Computed values

An O atom (bonded to 3 In and 1 Ga; 3.04 Å from the defect) at interstitial H (charge +1; as a hydroxyl; nearest metals Ga at 2.4 Å, In at 2.5 Å, In at 2.7 Å, In at 2.9 Å and In at 3.0 Å) in InGaZnO$_4$ in the amorphous state was studied in HSE06 on r2SCAN geometries (remark: such values missed their lab check; a learned potential made the glass), where its ¹⁷O quadrupole coupling C_Q (eQV_zz/h) equals 3.81 MHz.